{"formula": "wurtzite GaN", "case": "Cd replacing Ga adjacent to B replacing Ga, charge -1, C1 symmetry, atom: the defect's B, with 4 N as neighbours", "xc": "r2SCAN meta-GGA", "highest single-atom vibrational wavenumber with all other atoms frozen [cm-1]": 713, "Einstein-oscillator wavenumber ν̃_E for one atom vibrating along its second-stiffest axis in an otherwise rigid lattice [cm-1]": 603, "lowest principal Einstein frequency of the atom with the rest of the lattice held fixed [cm-1]": 576}